| crystal | space group | system | theory | WF [eV] |
|---|---|---|---|---|
| Ba6IrPt | R-3, no. 148 | (11-20) slab, 11.4 Å thick film | optB88-vdW | 2.4 |
| CN2Ti6 | P42/mnm, no. 136 | (001) slab, 9.1 Å thick film | DFT-HSE06 | 3.0 |
| Ti2IrGe2 | P4/mnc | (101) surface, 9.6 Å film | DFT (LDA) | 4.8 |
| Al6Cu7 | R-3m, no. 166 | (10-11) slab, 12.4 Å thick film | DFT-r2SCAN | 4.6 |
| Mg2Pd3Sb | P-3m1, no. 164 | (11-20) slab, 9.1 Å thick film | r2SCAN+D3(BJ) | 4.1 |
| PdY3Zn2 | P4/mmm, no. 123 | (110) slab, 5.0 Å thick film | DFT-HSE06 | 3.2 |
| KRhSe2 | R3m, no. 160 | (11-20) slab, 3.8 Å thick film | DFT-r2SCAN | 3.7 |
| Ni2Zr5 | C2/c, no. 15 | (001) slab, 9.3 Å thick film | r2SCAN+rVV10 | 3.7 |